Computed values

r2SCAN on HSE06 geometries run on AlN, substitutional Zr on the Al site (Zr_Al), Q = 0, S = 1/2, point group ~Cs finished: combined contribution of all aluminum atoms to the net spin magnetisation = 0.17 electrons, combined contribution of all nitrogen atoms to the net spin magnetisation = 0.23 electrons, combined contribution of all zirconium atoms to the net spin magnetisation = 0.60 electrons